First-principles data

| Compound | Symmetry | Case | Theory | Strain energy [meV per atom] | Half-trace of the in-plane stress tensor (compression negative) [GPa] |
|---|---|---|---|---|---|
| Ag₂Cd | Immm | +2.4% biaxial strain parallel to (001), zero out-of-plane strain | PET-OMat-S (machine-learned potential) | 10.31 | 3.402 |